- Cs4BiNbI12 in R-3m, No. 166: DFT-r2SCAN heat of formation -1.28 eV atom⁻¹
- VNiSi in F-43m: vdW-DF2 (remark: doubtful: it includes the strain energy of another functional's geometry) heat of formation -0.18 eV atom⁻¹
- HfV3Si3Ge in Pm, No. 6: DFT-PBE heat of formation -0.39 eV atom⁻¹
- Pb3Si5 in Pmm2: PET-OMat-S (machine-learned potential) heat of formation 0.34 eV atom⁻¹
- InAlSb2 in P3m1, No. 156: r2SCAN+rVV10 heat of formation -0.19 eV atom⁻¹
- GeSn2S3Se3 in P3m1, No. 156: PBE+D3(BJ) heat of formation -0.35 eV atom⁻¹
- La2Ag4PbGa in R-3m: DFT (LDA) heat of formation -0.32 eV atom⁻¹
- BaMgOS in R3m: MACE-MPA-0 (machine-learned potential) heat of formation -1.92 eV atom⁻¹